First-principles data

PET-MAD-S 1.6 (machine-learned potential) predicts that LaPtP in I41md has a bulk modulus of 98 GPa.
GGA-PBEsol gives tetragonal Ba2SrCa7Mg2 in I4mm a bulk modulus of 16 GPa.
PET-OMat-S+D3(BJ) (machine-learned potential) predicts that tetragonal Cs2BaSrCl6 in P4/m has a bulk modulus of 20 GPa.
rVV10 gives rhombohedral Pb2TeBr2 in R-3m a bulk modulus of 24 GPa.
MACE-MPA-0 (machine-learned potential) gives tetragonal TiTa5Pt2 in P-4m2 a bulk modulus of 267 GPa.
GGA-PBEsol gives monoclinic HgBeZn2S2Se2 in P2 a bulk modulus of 70 GPa.
GGA-PBEsol gives BeCu2SiTe4 in I-42m a bulk modulus of 62 GPa.
MACE-MPA-0 (machine-learned potential) gives orthorhombic Ag2ZnIn in Cmmm a bulk modulus of 63 GPa.
GGA-PBEsol predicts that tetragonal GaAsO4 in I-4 has a bulk modulus of 24 GPa.
GGA-PBEsol gives monoclinic NiAs2 in C2/c a bulk modulus of 91 GPa.
GGA-PBEsol gives tetragonal TiMoN in P4/nmm a bulk modulus of 264 GPa.
PET-OMat-S (machine-learned potential) predicts that Ti5Pt3 in P4/mmm has a bulk modulus of 157 GPa.
GGA-PBEsol predicts that SrS4 in P2/m has a bulk modulus of 33 GPa.
PET-OMat-S (machine-learned potential) gives trigonal HfNb2C2N in P3m1 a bulk modulus of 258 GPa.
r²SCAN predicts that tetragonal SrIr2As2 in I4/mmm has a bulk modulus of 100 GPa.
HSE gives tetragonal WPtAu in P4/nmm a bulk modulus of 226 GPa.
GGA-PBEsol predicts that ScInN2 in R-3m has a bulk modulus of 196 GPa.
GGA-PBEsol gives tetragonal Zn2SiTe4 in I-42m a bulk modulus of 33 GPa.
rVV10 gives monoclinic Sc3H2FBr3I3 in Cm a bulk modulus of 33 GPa.
SevenNet-l3i5 (machine-learned potential) gives Sr3Sc2O6 in I4/mmm a bulk modulus of 100 GPa.
GGA-PBEsol predicts that rhombohedral Ga2Al2BAs5 in R3m has a bulk modulus of 77 GPa.
HSE predicts that tetragonal Ba2CoZnN in P4/mmm has a bulk modulus of 55 GPa.
MACE-MPA-0 (machine-learned potential) predicts that monoclinic Al4NPAs2 in Pm has a bulk modulus of 85 GPa.
r²SCAN gives tetragonal Ca2CoPtN in P4/mmm a bulk modulus of 97 GPa.
r²SCAN predicts that Sn3GeSe8 in C2 has a bulk modulus of 15 GPa.
GGA-PBEsol predicts that orthorhombic Sc2GaN3 in Pmmm has a bulk modulus of 211 GPa.
MACE-MPA-0 (machine-learned potential) predicts that tetragonal CsInSe2 in I-4m2 has a bulk modulus of 24 GPa.
GGA-PBEsol predicts that trigonal CaAl2Si2O8 in P-3 has a bulk modulus of 101 GPa. When CaAl2Si2O8 (anorthite P-1) is measured, the bulk modulus is 88 GPa (single crystal, isothermal, K' fixed at 4, Al-Si order parameter 0.87, single-crystal X-ray diffraction).
PET-OMAD-S (machine-learned potential) predicts that Cd2AgAu5 in I4/mmm has a bulk modulus of 127 GPa.
PET-MAD-S 1.6 (machine-learned potential) predicts that orthorhombic Cu2HgGeS2Te2 in Fmm2 has a bulk modulus of 57 GPa.
PET-OMat-S (machine-learned potential) gives rhombohedral TiVMo2O6 in R3 (remark: doubtful: the cell is unstable against strain in DFT) a bulk modulus of 165 GPa.
rVV10 predicts that triclinic Si2Sb2Te5Se in P1 has a bulk modulus of 27 GPa.